DFT results

Compound  Space group  Case  Theory  Remark  ¹⁷O quadrupole coupling constant [MHz]  net unpaired spin inside the atomic Voronoi polyhedron [electrons]
α-quartz silica  -  defect pair of a boron atom occupying a silicon lattice site and a phosphorus atom occupying a silicon lattice site (BSi–PSi), charge -1, spin 1/2, about C1 symmetry, nucleus: O with 1 B at 1.46 Å and 1 Si at 1.59 Å, 3.82 Å from the atom with the most spin  r2SCAN on HSE06 geometries  this charge is never the stable one  -5.63  0.014
monoclinic hafnium oxide  P21/c, No. 14  arsenic atom occupying an oxygen lattice site (AsO), charge +2, spin 1/2, on the O site with 3 Hf at a mean 2.08 Å, about C1 symmetry, nucleus: O with 3 Hf at 2.09 to 2.21 Å and 1 As at 2.25 Å, 2.25 Å from the atom with the most spin  r2SCAN on HSE06 geometries  this charge is never the stable one  2.20  0.058